DFT results

Within PBE0-D4//rev-vdW-DF2, the sublimation In2(dmap)2(Me)4(s) → In2(dmap)2(Me)4(g) (molecular crystal, P21/c, Z = 4 (primitive cell), ordered model of the disordered structure) (remark: the same calculation in rev-vdW-DF2 missed its lab check on differences between like compounds) is found to have an E_sub (no ZPE or thermal corrections) of 108.6 kJ/mol, a ΔH_sub(298 K) estimated as ΔE_static − 2RT of 103.6 kJ/mol and a D4 term of the sublimation energy excluding zero-point and thermal effects of 120.3 kJ/mol. solid Sn(tBu)Cl3 (molecular crystal, space group P21/m, 2 formula units per primitive cell) was studied in rev-vdW-DF2 (remark: this method missed its lab check on differences between like compounds; this functional's sublimation energies depend on the pseudopotentials), where its E_sub (no ZPE or thermal corrections) equals 87.9 kJ/mol, its latent heat of sublimation at 298 K equals 83.4 kJ/mol, its negative of the intermolecular contribution to the lattice energy (−U_inter) equals 101.4 kJ/mol and its molecular relaxation energy (gas-phase minimum minus isolated molecule at its crystal geometry) equals -13.6 kJ/mol. Within r2SCAN+rVV10//rev-vdW-DF2, the sublimation Mo2Cl10(s) → Mo2Cl10(g) (molecular crystal, space group Pnma, 4 formula units per primitive cell) (remark: the same calculation in rev-vdW-DF2 missed its lab check on differences between like compounds; the crystal's electronic state is unsure) is found to have an E_sub (no ZPE or thermal corrections) of 132.2 kJ/mol and a latent heat of sublimation at 298 K of 127.4 kJ/mol. Within rev-vdW-DF2, the sublimation 1/2 Al2(C6H14NO)2(Me)4(s) → AlC8H20NO(g) (C6H14NO has SMILES CNCC(C)(C)C[O-]) (molecular crystal, space group P21/c, 2 formula units per primitive cell) (remark: this method missed its lab check on differences between like compounds; this functional's sublimation energies depend on the pseudopotentials) is found to have an E_sub (no ZPE or thermal corrections) of 131.3 kJ/mol and a ΔH_sub(298 K) estimated as ΔE_static − 2RT of 126.4 kJ/mol. solid Ta(C2H6NO)2(NMe2)3 (C2H6NO has SMILES CN(C)[O-]) (molecular solid, P21/c, 4 f.u. per primitive cell) was studied in rev-vdW-DF2 (remark: this method missed its lab check on differences between like compounds; this functional's sublimation energies depend on the pseudopotentials), where its E_sub (no ZPE or thermal corrections) equals 106.0 kJ/mol, its ΔH_sub(298 K) estimated as ΔE_static − 2RT equals 101.1 kJ/mol, its negative of the intermolecular contribution to the lattice energy (−U_inter) equals 109.6 kJ/mol and its molecular relaxation energy (gas-phase minimum minus isolated molecule at its crystal geometry) equals -3.5 kJ/mol. solid Gd(C8H17N2)3 (C8H17N2 has SMILES CC[N-]C(C)=NC(C)(C)C) (molecular solid, P21/c, 4 f.u. per primitive cell) was studied in r2SCAN-D4//rev-vdW-DF2 (remark: the same calculation in rev-vdW-DF2 missed its lab check on differences between like compounds), where its E_sub (no ZPE or thermal corrections) equals 136.6 kJ/mol, its ΔH_sub(298 K) estimated as ΔE_static − 2RT equals 131.7 kJ/mol and its D4 term of the sublimation energy excluding zero-point and thermal effects equals 98.5 kJ/mol. Within rev-vdW-DF2, the reaction 2 HfI₄(s) = Hf₂I₈(g) (chain structure, C2/c, Z = 4 (primitive cell)) (remark: this method missed its lab check on differences between like compounds; this functional's sublimation energies depend on the pseudopotentials) is found to have an E_sub (no ZPE or thermal corrections) of 219.4 kJ/mol and a latent heat of sublimation at 298 K of 214.6 kJ/mol. Within PBE0-D4//rev-vdW-DF2, solid Cu(C7H11N2)(C6H12) (C7H11N2 has SMILES CC([NH-])=CC1=NCCC1, C6H12 has SMILES C=CC(C)(C)C) (P212121 molecular crystal, primitive cell of 4 formula units) (remark: the same calculation in rev-vdW-DF2 missed its lab check on differences between like compounds) is found to have an E_sub (no ZPE or thermal corrections) of 101.8 kJ/mol, a ΔH_sub(298 K) estimated as ΔE_static − 2RT of 96.8 kJ/mol and a D4 term of the sublimation energy excluding zero-point and thermal effects of 112.2 kJ/mol.